DFT results

Q: What does r2SCAN+rVV10 give for a surface Al atom (bonded to 5 O, and to F of the adsorbate; 0.9 Å below the adsorbate-free surface's top heavy atom) beside intact adsorbed WF6 on bare amorphous Al2O3 substrate (adsorbed at an areal density of 0.90/nm²) (remark: one small patch, and a learned potential made the glass; partly dissociated, with a bond stretched by over 18%; at best metastable, as a reacted form is lower)?
A: The d_min(Al–O) is 1.79 Å, the length of the longest aluminum–oxygen bond is 1.96 Å and the Al–F(ads) bond length is 1.96 Å.